According to r2SCAN meta-GGA, BaAgSi [Immm] has a net spin moment of 0.00 μ_B/atom.
According to PBE0, Hg2GeF6 [C2/m] has a net spin moment of 0.00 μ_B/atom.
At the DFT (PBE) level, antifluorite magnesium plumbide shows a net spin moment of 0.00 μ_B/atom.
According to r2SCAN meta-GGA, TiFe₃Co₈Al₄ [P4/mmm] has a net spin moment of 1.00 μ_B/atom.
At the r2SCAN+U level, Ba5Mn3O12 [R-3m] shows a net spin moment of 0.00 μ_B/atom.
At the r2SCAN meta-GGA level, TiIrSn [C2/m] shows a net spin moment of 0.00 μ_B/atom.
At the r2SCAN+U+rVV10 level, CrCl2·2H2O [C2/m] shows a net spin moment of 0.00 μ_B/atom.
According to r2SCAN meta-GGA, Rh2O3(II)-type alumina has a net spin moment of 0.00 μ_B/atom.
According to r2SCAN meta-GGA, NaMg₆Zn₆ [P6/mmm] has a net spin moment of 0.00 μ_B/atom.
According to HSE06 hybrid DFT, CdNi₄Mn₇F₂₄ [P312] has a net spin moment of 0.75 μ_B/atom.
At the r2SCAN meta-GGA level, Sr₃Ca₂PtCd₂ [Fmmm] shows a net spin moment of 0.00 μ_B/atom.
At the r2SCAN meta-GGA level, CuMnO(SO₄) [C2/c] shows a net spin moment of 0.50 μ_B/atom.
According to DFT (PBE), LiNbCoGa [F4̄3m] has a net spin moment of 0.00 μ_B/atom.
According to r2SCAN+rVV10, tungsten dioxydiiodide [Imm2] has a net spin moment of 0.00 μ_B/atom.
At the DFT (PBE) level, yttrium monotelluride [P6₃/mmc] shows a net spin moment of 0.00 μ_B/atom.
According to DFT (PBE), CeBC₃ [Pbam] has a net spin moment of 0.11 μ_B/atom.